Computed values

HSE06+D3(BJ) gives monoclinic WMo$_{2}$S$_{3}$Se$_{3}$ (space group Cm, No. 8) (remark: doubtful) an electron effective mass of 0.51 m_0. r²SCAN-L gives rhombohedral ordered Mg$_{0.5}$Hg$_{0.5}$Se (space group R3m, No. 160) a volume per atom of 28.1 Å³/atom. PET-OMat-S (machine-learned potential) predicts that tetragonal PdAuSb$_{4}$ (space group P4/mmm, No. 123) has a lowest optical phonon frequency at Γ (imaginary shown as negative) of 59.35 cm-1. DFT-r2SCAN predicts that rhombohedral Ni$_{3}$Au$_{2}$Ga$_{2}$ (space group R$\bar{3}$m, No. 166) has a density of states within about 0.2 eV of the Fermi energy of 0.532 states/eV per atom, a G$_{VRH}$ of 38.77 GPa, an E$_{Hill}$ of 107.5 GPa, a VRH Poisson's ratio of 0.386, an aggregate compressional wave velocity V$_{P}$ of 4.153 km s⁻¹ and a shear sound speed (polycrystalline) of 1.790 km s⁻¹. revTPSS predicts that trigonal HgZn$_{5}$S$_{5}$Se (space group P3m1, No. 156) has a volume per atom of 20.8 Å³/atom. DFT-r2SCAN predicts that Zn2Pd3Pt3 (space group Pmmm) has a volume per atom of 14.7 Å³/atom. DFT-PBEsol gives orthorhombic Rh$_{2}$Ni$_{3}$ (space group Immm, No. 71) a volume per atom of 11.7 Å³/atom. EAM (force field) gives tetragonal Co$_{3}$Ag$_{2}$Cu$_{2}$ (space group I4mm, No. 107) a lowest optical phonon frequency at Γ (imaginary shown as negative) of 60.85 cm-1. DFT-PBEsol gives trigonal ScAgSe$_{2}$ (space group P$\bar{3}$m1, No. 164) ((10$\bar{1}$0) in-plane biaxial strain of +2.25%, no out-of-plane cell relaxation) a calculated smallest valence-to-conduction band gap at the same k-point of 1.060 eV. AM05 gives tetragonal Ag$_{2}$InBS$_{4}$ (space group I$\bar{4}$, No. 82) an electron effective mass of 0.17 m_0. DFT-r2SCAN gives monoclinic BaSiP$_{2}$O$_{8}$ (space group C2/m, No. 12) (-0.8% biaxial strain parallel to (001)) a strain energy of 1.693 meV atom⁻¹ and a half-trace of the in-plane stress tensor (compression negative) of -2.280 GPa. DFT-PBEsol predicts that orthorhombic Ti$_{4}$NbW$_{3}$Cu$_{4}$ (space group Pmm2, No. 25) has a density of states within about 0.4 eV of the Fermi energy of 0.664 states/eV per atom and an energy relative to the I4mm ordering of 2.040 meV atom⁻¹. DFT-r2SCAN gives tetragonal ordered ZnS$_{0.75}$Se$_{0.25}$ (space group P$\bar{4}$m2, No. 115) a bulk elastic modulus of 76 GPa. HSE06+D3(BJ) predicts that Zr4Ta4TeSe3 (space group I4mm) has a density of states within about 0.4 eV of the Fermi energy of 0.438 states/eV per atom. r²SCAN+D4 predicts that orthorhombic C$_{2}$HCl$_{5}$ (space group Pnma, No. 62) (external pressure of 1 GPa) has an electron effective mass of 1.94 m_0. r²SCAN+D3(BJ) gives hexagonal Ti$_{3}$Se$_{4}$Te$_{2}$ (space group P$\bar{6}$m2, No. 187) a calculated density of 5.384 g cm⁻³, an average nearest-neighbor distance of 2.641 Å, a cell length a of 3.556 Å, a c-axis length of 20.13 Å and a ⟨d⟩ from the Ti site to its 6 NNs of 2.643 Å. MACE-MPA-0 (machine-learned potential) gives monoclinic ordered CdS$_{0.625}$Se$_{0.125}$Te$_{0.25}$ (space group P2/m, No. 10) a volume per atom of 23.1 Å³/atom. PBEsol+SOC gives triclinic CrPt$_{4}$ (space group P$\bar{1}$, No. 2) (-3.6% biaxial strain parallel to (100)) a density of states within about 0.4 eV of the Fermi energy of 1.121 states/eV per atom, a highest spin moment of any atom of 2.049 Bohr magnetons and a max. abs. orbital moment on a single atom of 0.118 Bohr magnetons. DFT-r2SCAN predicts that TiCo6Al6 (space group Immm) has a volume per atom of 13.0 Å³/atom. DFT-r2SCAN gives tetragonal Sc$_{5}$Sb$_{4}$Se (space group I4/m, No. 87) (constrained to the Sc$_{5}$As$_{4}$Se lattice) an average nearest-neighbor distance of 2.695 Å and a ⟨d⟩ from the Sb site to its 6 NNs of 2.757 Å. PET-OMat-S (machine-learned potential) predicts that rhombohedral CoAgSn$_{6}$ (space group R$\bar{3}$, No. 148) has a volume per atom of 24.8 Å³/atom. DFT-r2SCAN gives cubic CuNb (space group Pm$\bar{3}$m, No. 221) (constrained to the CuZr lattice) a density of states within about 0.2 eV of the Fermi energy of 0.673 states/eV per atom and a ⟨v$_{F}$⟩ of 3.362 10⁵ m/s. rev-vdW-DF2 gives SnTeS4 (space group P2/m) (+1.5% shear strain between [100] and [010]) (remark: doubtful) a m$_{h}$* (harmonic average over directions) of 0.517 m_0. LDA (VWN) gives hexagonal MoNi$_{5}$ (space group P$\bar{6}$2m, No. 189) (external pressure of 20 GPa) a density of states within about 0.2 eV of the Fermi energy of 1.058 states/eV per atom. DFT-HSE06 predicts that trigonal HfSnPt$_{3}$Se$_{10}$ (space group P3m1, No. 156) (remark: doubtful: it includes the strain energy of another functional's geometry) has a formation energy per atom of -0.67 eV atom⁻¹. DFT-r2SCAN predicts that tetragonal Cs$_{2}$PbCl$_{2}$At$_{2}$ (space group I4/mmm, No. 139) has a formation energy per atom of -1.69 eV atom⁻¹. mBEEF predicts that rhombohedral InAsF$_{6}$ (space group R$\bar{3}$, No. 148) has a m$_{h}$* (harmonic average over directions) of 4.090 m_0. r²SCAN+rVV10 predicts that orthorhombic Fe$_{2}$OTeCl$_{2}$ (space group Pmmn, No. 59) (external pressure of 1 GPa) has a density of states within about 0.4 eV of the Fermi energy of 0.424 states/eV per atom and a spin polarization near E$_{F}$ of -10.95 %. DFT-r2SCAN gives orthorhombic Ti$_{3}$InO (space group Cmcm, No. 63) (external pressure of 9 GPa) a volume per atom of 14.1 Å³/atom. PET-OMAD-S (machine-learned potential) predicts that IrCu5 (space group P4/mmm) has a volume per atom of 11.9 Å³/atom. DFT-r2SCAN gives monoclinic Ru$_{2}$Co$_{8}$Ni (space group C2/m, No. 12) a magnetization M of 1.65 μB/atom. DFT-HSE06 gives monoclinic Fe$_{2}$Te$_{3}$O$_{12}$ (space group P2$_{1}$/c, No. 14) (remark: not the ground state) a magnetization M of 0.59 μB/atom.